Computed values

Crystal	Symmetry	Case	Theory	Remark	Result
HI adsorbed on Ir(111) precovered with 1.9 (MeCp) per nm²	-	1.61 nm² cell	rev-vdW-DF2	this method missed its lab check on clean surfaces; an adsorbed state may be short-lived; the clean surface was searched harder than the layer; the clean surface's cell may differ in width	change in E_ads with respect to the pristine surface (positive = less strongly bound) 0.23 eV
IGZO	R3m	interstitial Mg (Mg_i), ordered model, charge +2, no free-carrier scattering, 1e20 defects/cm³	PBEsol (partly with r2SCAN force constants) + T-matrix and Boltzmann transport	the same calculation in r2SCAN missed its lab check on dopants that give free carriers; the defect's scattering is probably a little low; the real, disordered material conducts heat much less well	phonon thermal conductivity parallel to the c-axis at room temperature 14.2 W/m-K
germanium	-	Cu on a lattice site (CuGe), at the measured lattice, charge 0, spin 1/2, about Cs symmetry, nucleus: Ge with 4 Ge at 2.45 to 2.46 Å, 6.17 Å from the atom with the most spin, mean of 2 alike	r2SCAN on HSE06 geometries	probably depends on the cell's size; sensitive to the k-mesh; rough, as it's sensitive to the k-mesh; the isotropic part lacks core polarization	isotropic component of the germanium-73 hyperfine tensor -4.64 MHz; ⁷³Ge dipolar hyperfine constant T (A∥ = a_iso + 2T) -1.93 MHz
SiMe3(NMe2) adsorbed on bare tetragonal W2N(001), of the β-Mo2N type	-	coverage 0.68 per nm², intact	r2SCAN+rVV10	the surface is metastable, as it has a lower form; at best metastable, as a reacted form is lower in r2SCAN+rVV10	length of the shortest adsorbate-to-surface N-W bond 2.36 Å; largest change in Si–N bond distance upon adsorption 0.085 Å; largest change in C–N bond distance upon adsorption 0.037 Å; largest change in C–H bond distance upon adsorption 0.017 Å
amorphous HfO2 film on amorphous Al2O3	-	O atom (bonded to 3 Hf at 2.06 to 2.12 Å; 1.5 Å from the defect's centre; 5.9 Å into the amorphous HfO2 from the other interface) at interstitial H (charge +1; 4.7 Å into the amorphous HfO2 from the interface) in a stack	PBEsol ΔSCF on HSE06 geometries	atoms' shifts narrowly missed their lab check; one small model of the interface	O 1s core-level shift relative to the same atom in the defect-free structure 0.44 eV; O 1s binding-energy shift excluding final-state screening, vs. the same atom with no defect 0.40 eV; final-state term of ΔEB(O 1s) relative to the same atom in the defect-free model 0.04 eV
a single Bi adatom on Nb(110)	-	-	transition-state theory on PBEsol with r2SCAN+rVV10's prefactor	the same calculation in r2SCAN+rVV10 missed its lab check on barriers	per-path rate constant for hopping in the lowest-barrier direction at 25 °C 3.3e+06 s⁻¹; per-path rate constant for hopping in the lowest-barrier direction at 100 °C 4.3e+07 s⁻¹; per-path rate constant for hopping in the lowest-barrier direction at 250 °C 8e+08 s⁻¹; per-path rate constant for hopping in the lowest-barrier direction at 400 °C 4e+09 s⁻¹
polar orthorhombic (Pca21) Hf0.5Zr0.5O2	-	clamped to the polar phase's (011) plane at +2% biaxial strain, in its own lowest orientation, one quasi-random Hf16Zr16O64 cell	HSE06 on r2SCAN+rVV10 geometries	not checked against measurements	theoretical E_gap 5.7 eV
gas-phase reaction LaCp2(OEt) → LaCp2 + OEt	-	-	a collision-limit estimate on r2SCAN-D4//PBE0-D3(BJ)	not checked against measurements	log₁₀ of the upper-bound high-pressure-limit rate coefficient in s⁻¹ at 200 °C -29.7; log₁₀ of the upper-bound high-pressure-limit rate coefficient in s⁻¹ at 300 °C -21.1; log₁₀ of the upper-bound high-pressure-limit rate coefficient in s⁻¹ at 400 °C -15.0
aqueous Si–Si bond cleavage in SiH2(OH)-SiH3 (a cluster model of silicon) by H2O with the assistance of NH3	-	3 further explicit waters, etchant at 1 mol/L, associative path	DLPNO-CCSD(T)/CBS//B3LYP-D4 plus ωB97M-V/SMD solvation	this method missed its lab check	Gibbs free energy of activation ΔG‡ at 25 °C for the greatest climb from the reactants or any previously reached minimum 63.8 kJ mol⁻¹; log10 of the Eyring rate constant per bond (s⁻¹) at 25 °C and 1 M etchant 1.6
Si(111), with one OH on each top Si atom	-	ordered monolayer of the aminosilane C14H16F17NSi (O-H* + R-SiMe2(NMe2) → O-SiMe2R* + HNMe2, R = 1H,1H,2H,2H-perfluorodecyl)	rev-vdW-DF2	this kind of calculation missed its lab check	surface coverage that minimizes the energy per molecule (out of 2.23, 2.61 and 3.13) 2.23 molecules/nm²
amorphous In-Ga-Zn oxide (In:Ga:Zn = 1:1:4)	-	Zn atom (bonded to 4 O at 1.92 to 2.14 Å), defect-free, quenched sample 6	LAK on r2SCAN geometries	such values missed their lab check; a learned potential made the glass	⁶⁷Zn quadrupole coupling constant (C_Q) 22.0 MHz
(Ca, Ge) co-doped layered hexagonal AlN with 4.17% Ca and 4.17% Ge on the cation sites, layers held flat	-	stress-free, one quasi-random Al44Ca2Ge2N48 cell	r2SCAN+rVV10	-	mean qB(Al) 2.52 e; mean qB(Ca) 1.38 e; mean qB(Ge) 2.12 e; mean qB(N) -2.46 e